LaYSbO2 (I4mm, tetragonal) / r²SCAN+SOC / density of states within about 0.4 eV of the Fermi level 0.156 states/eV per atom
Ta3Ru4Al (R-3m), Nb substituting for Ta (8-fold site), 1 in 12 / HISS / density of states within about 0.4 eV of the Fermi level 0.507 states/eV per atom
Zn25Cd2 (P1, triclinic), mid pair / HSEsol / density of states within about 0.4 eV of the Fermi level 0.182 states/eV per atom
La2Pt4Al3Si (P-4m2, tetragonal), neutral La on the Al site (LaAl) (5-fold site), 30 atoms per supercell / HSE06 hybrid DFT / density of states within about 0.4 eV of the Fermi level 0.435 states/eV per atom